Computed values

| formula | space group | system | method | remark | result |
|---|---|---|---|---|---|
| β-Ga2O3 | - | O-Sn pair (O_i–Sn_Ga), charge 0, spin 1/2, on the Ga site with 6 O at a mean 2.00 Å, about C1 symmetry, nucleus: Ga with 5 O at 1.83 to 2.22 Å, 2.22 Å from the atom with the most spin | r2SCAN on HSE06 geometries | this charge is never the stable one | quadrupole coupling eQVzz/h of ⁶⁹Ga 22.5 MHz; net spin on the atom (in its Voronoi cell) -0.007 electrons |
| a-Ga-Zn-O (cation ratio Ga:Zn = 5:1) | - | O atom (bonded to 3 Ga; 2.82 Å from the defect) at an O vacancy with one H 3.9 Å away (charge -1; as H on metal; the missing O was bonded to 2 Ga and 2 Zn; the metals nearest to the vacant site are Ga at 1.4 Å, Ga at 1.7 Å, Ga at 2.1 Å, Ga at 3.0 Å and Ga at 3.6 Å) | HSE06 on r2SCAN geometries | such values missed their lab check; a learned potential made the glass; metals trap two of the electrons | quadrupole coupling C_Q of ¹⁷O 6.60 MHz |
| hexagonal MoC | P-6m2, no. 187 | vacancy-mediated Au diffusion, on the C sublattice, in a pair with one C vacancy | PBEsol on r2SCAN geometries | not checked against measurements; the host rearranges differently round the pair and the lone vacancy | solute-vacancy binding energy (positive if they attract) 0.83 eV |
| dimethylbis(dimethylamino)silane on a bare Pt(111) slab | - | non-dissociative adsorption, θ = 0.94 nm⁻² | rev-vdW-DF2 | - | shortest bond from adsorbate N to surface Pt 2.28 Å |
| diamond cubic Si | - | S-C pair (SSi–CSi), total spin moment of 1 μB in the +1 charge state and 0 μB in the 0 charge state | HSE06 + one-dimensional multiphonon theory | from an extrapolated curve; other routes probably dominate; such values missed their lab check badly, and real capture can be far faster | direct multiphonon capture cross-section at 300 K (hole capture at charge 0) 2.2e-16 cm²; direct multiphonon capture cross-section at 150 K (hole capture at charge 0) 1.2e-16 cm²; direct multiphonon capture cross-section at 450 K (hole capture at charge 0) 4.3e-16 cm²; direct multiphonon capture coefficient at 300 K (hole capture at charge 0) 3.4e-09 cm³/s; activation energy of the capture cross-section near 300 K (hole capture at charge 0) 0.04 eV |
| a-In-Ga-O (cation ratio In:Ga = 2:1) | - | H atom (of a hydroxyl; nearest O at 0.990 and 2.58 Å; its O has Ga at 2.09 Å (which has 6 O), In at 2.14 Å (4 O), In at 2.26 Å (6 O); H at 1.44 Å) at two interstitial H from a split H2 (charge 0; as one H on metal and a hydroxyl; the metals nearest to either H are In at 1.8 Å, Ga at 2.6 Å, In at 2.7 Å, In at 2.7 Å and In at 2.8 Å) | LAK on r2SCAN geometries | such values missed their lab check, which had only other elements; a learned potential made the glass | quadrupole coupling C_Q of ²H 0.223 MHz; field-gradient asymmetry η 0.02 |
| 8-formula-unit perovskite BaTiO3 supercell with 1 Bi_Ba and 1 K_Ba | - | energetically preferred among the configurations studied, no residual stress, space group No. 8 (Cm), a ≤ b ≤ c (pseudocubic), monodomain at 0 K with strain held fixed | PBEsol | the same calculation in r2SCAN+rVV10 missed its lab check; a very soft mode makes the permittivity uncertain along one axis; functionals give different space groups; the cell is polar, so this may be a frozen ferroelectric's response | lowest principal static permittivity 21.6; middle principal static permittivity 540; highest principal static permittivity 570 |
| tetragonal TiAlN2 | I4_1/amd, no. 141 | B hopping between interstitial positions, pathway passes through substitutional B on the N site, with the N atom kicked out | r2SCAN | not checked against measurements | migration barrier for diffusion in three dimensions (without zero-point energy) 0.94 eV; migration barrier for diffusion in three dimensions (with zero-point energy) 0.87 eV |
| zinc-blende GaAs | F-43m, no. 216 | H-Si pair (H_i–Si_Ga), charge +1, spin 1/2, about C3v symmetry, nucleus: H with 1 Si at 1.54 Å and 1 As at 1.86 Å, part of the defect, 1.86 Å from the atom with the most spin | r2SCAN on HSE06 geometries | this charge is never the stable one | isotropic ¹H hyperfine coupling a -42.0 MHz; axial ¹H hyperfine coupling b (A∥ = a + 2b) 21.6 MHz; net spin on the atom (in its Voronoi cell) 0.134 electrons |
| decomposition of surface-bound C2H5 to surface-bound CH3 and CH2 on aluminum-terminated NiAl(100) | - | - | optB88-vdW//rev-vdW-DF2 | the same calculation in rev-vdW-DF2 missed its lab check | activation barrier from the adsorbed reactant 1.72 eV |
| hexagonal VN | P-6m2, no. 187 | Ag hopping between interstitial positions | optB86b-vdW on r2SCAN geometries | not checked against measurements; a lower path may be missing | migration barrier (in all three dimensions) 1.38 eV; solution energy at the highest saddle (against bulk Ag) 16.26 eV; migration barrier as a true interstitial, never resting on a host atom's site 1.32 eV |
| bare β-Si3N4(10-10) | - | surface Si atom (bonded to 3 N, and to Cl of the adsorbate; 0.3 Å above the adsorbate-free surface's top heavy atom; one of 2 alike) beside intact adsorbed BCl3, coverage 0.76 per nm² | r2SCAN ΔSCF on r2SCAN+rVV10 geometries | its lab check passed, but had no case like this; at best metastable, as a reacted form is lower; a bond of the surface opens | core-level Si 2p3/2 binding energy (from the vacuum level of the adsorbate-free surface, calibrated to one measured line) 108.78 eV; core-level Si 2p3/2 binding-energy shift (relative to the substrate's own line) 1.39 eV; initial-state part of the Si 2p3/2 shift (relative to the substrate's own line) 1.39 eV; final-state (screening) part of the Si 2p3/2 shift (relative to the substrate's own line) 0.00 eV |
| reaction Rh(MeCp)* + O* → Rh(cyclo[C(CH2)CHCHCHCH])* + OH* on Rh(100) | - | - | rev-vdW-DF2 | the barrier may be far too high, as the path may not begin at the reactant's lowest pose | C-H distance in the transition state (breaking bond) 1.38 Å; H-O distance in the transition state (forming bond) 1.20 Å; magnitude of the transition state's imaginary frequency (rigid slab) 1266 cm-1; net Bader charge on the adsorbate in the transition state -0.70 e; zero-point correction to the forward barrier -0.12 eV |
| isolated Au adatom at the A-type step (square microfacet) of Mg(0001) | - | - | transition-state theory on PBEsol with r2SCAN+rVV10's prefactor | the same calculation in r2SCAN+rVV10 missed its lab check on barriers; the adatom is metastable, as it's lower once it enters or rearranges the surface | rate per path of descending the step by a hop (25 °C) 2.5e+06 s⁻¹; rate per path of descending the step by a hop (100 °C) 3.7e+07 s⁻¹; rate per path of descending the step by a hop (250 °C) 7.9e+08 s⁻¹; rate per path of descending the step by a hop (400 °C) 4.3e+09 s⁻¹ |
| BPSG with an atomic ratio B:P:Si = 3:2:14 (modeled as Si28B6P4O75) | - | reaction P=O + HCl → P(Cl)-OH of one molecule with one P=O bond, at one 1.45 Å bond picked as typical, with the attacked P bonded to O at 1.45, O at 1.56, O at 1.56 and O at 1.58 Å, and the double bond's O to 1 P, with the molecule beside it, before it reacts | r2SCAN+rVV10 | the glass is a bond-switching model | Bader charge of the attacked P 3.77 e; Bader charge of the double bond's O -1.47 e; Bader charge of the molecule's Cl -0.36 e; Bader charge of the transferred H 0.35 e |
| bixbyite In2O3 | - | F-Ga pair (F_i–Ga_In), charge 0, spin 1/2, on the In site with 6 O at a mean 2.18 Å, about C1 symmetry, nucleus: In with 6 O at 2.13 to 2.24 Å, 4.47 Å from the atom with the most spin | HSE06 | - | quadrupole coupling eQVzz/h of ¹¹⁵In 138 MHz; field-gradient asymmetry η 0.73; net spin on the atom (in its Voronoi cell) 0.001 electrons; net s spin on the atom (in its PAW sphere) -0.001 electrons; net p spin on the atom (in its PAW sphere) 0.001 electrons; net d spin on the atom (in its PAW sphere) 0.002 electrons |